GaAl3O6 (P21), (101) surface by DFT (r2SCAN) -> surface energy 1.9 J m-2
tetragonal Ga6TiV (101) surface (P4/mmm, No. 123) by r2SCAN+rVV10 -> surface energy 1.6 J m-2
orthorhombic O7Ti2Zn3 (001) surface (Cmc21, No. 36) by DFT (r2SCAN) -> surface energy 1.2 J m-2
Zr14NbAg2Hg2Sn (P42/m), (100) surface by r2SCAN+rVV10 -> surface energy 2.1 J m-2
tetragonal Ga2InOs (100) surface (P-421m, No. 113) by r2SCAN+rVV10 -> surface energy 1.6 J m-2
monoclinic C2TaZr2 (11-1) surface (C2/c, No. 15) by DFT (r2SCAN) -> surface energy 2.4 J m-2
Ti3BO (Pmn21), (130) surface by DFT (r2SCAN) -> surface energy 2.6 J m-2
cubic B6Ga3Ni20 (111) surface (Fm-3m, No. 225), without spin polarization by DFT (r2SCAN) -> surface energy 2.2 J m-2
orthorhombic B2O6S (001) surface (Ibam, No. 72) by r2SCAN+rVV10 (remark: may be polar) -> surface energy 2.1 J m-2
Cu11Au7Si2 (Cm), (11-2) surface by DFT (r2SCAN) -> surface energy 1.2 J m-2
rhombohedral CaSiTe3 (01-15) surface (R-3, No. 148) by r2SCAN+rVV10 -> surface energy 0.1 J m-2
cubic Ni4ZnZr (311) surface (F-43m, No. 216), without spin polarization by DFT (r2SCAN) -> surface energy 2.2 J m-2
tetragonal Au7Cd (114) surface (I4/mmm, No. 139) by DFT (r2SCAN) -> surface energy 0.8 J m-2
orthorhombic BeCaCdF4O4S (211) surface (Pmma, No. 51) by DFT (r2SCAN) -> surface energy 0.5 J m-2
cubic CsLaO6Ti2 (310) surface (Pm-3m, No. 221) by r2SCAN+rVV10 -> surface energy 1.0 J m-2
monoclinic O2SbTl (010) surface (C2/c, No. 15) by DFT (r2SCAN) -> surface energy 0.1 J m-2